First-principles data

Pd4Cu2LaO8 in I4/mmm, no. 139
functional: r2SCAN meta-GGA
ρ: 6.19 g/cm^3
energy relative to competing phases: 71 meV per atom
atomization energy per atom: 4.52 eV per atom
D(E_F): 0.56 per eV per atom

Cr5Li13O18 in Fdd2, no. 43
functional: r²SCAN+U+rVV10
remark: the magnetic order is undecided
total magnetic moment per atom: 0.1 μB per atom

Al2Cu2Eu in I4/mmm, no. 139
functional: r2SCAN meta-GGA
average volume per atom: 18 Å3/atom

Ti3CO2 in C2/m, no. 12
functional: DFT (PBE)
enthalpy of formation: -2.0 eV per atom

Tl2Rh3Sc in P-3m1, no. 164
functional: r2SCAN meta-GGA
enthalpy of formation: -0.4 eV per atom

NH4Br2 in I4mm
functional: r²SCAN+rVV10
ρ: 2.55 g/cm^3
energy relative to competing phases: 33 meV per atom
atomization energy per atom: 2.92 eV per atom

OsKO3 in P63/mmc, no. 194
functional: r2SCAN meta-GGA
average volume per atom: 13 Å3/atom

CrTaOF5 in P1
functional: r²SCAN+U
maximum on-site magnetic moment: 3.06 μ_B
saturation magnetization: 0.00 T
min(E_non-FM) − E_FM: -2 meV per magnetic atom